DFT results

With LAK on r²SCAN geometries, we obtain for an O atom (neighbours Zn at 1.97 Å (which has 4 O), In at 2.06 Å (4 O), In at 2.10 Å (5 O); 2.63 Å from the defect) at an O vacancy (charge +1; the missing O was bonded to 3 In; nearest metals In at 2.1 Å, In at 2.3 Å, In at 2.5 Å, Ga at 3.2 Å and Zn at 3.6 Å) in a-InGaZnO₄ (low density, 4.75 g/cc) (remark: not checked against measurements; a learned potential made the glass; it may ionize in a larger cell; this form is never the stable one in HSE06) a ¹⁷O isotropic hfcc of -103 MHz, a ¹⁷O HFC tensor principal value of least magnitude of -97.0 MHz, an intermediate-magnitude ¹⁷O A-tensor principal component of -97.0 MHz and a principal ¹⁷O hyperfine coupling constant of largest magnitude of -116 MHz.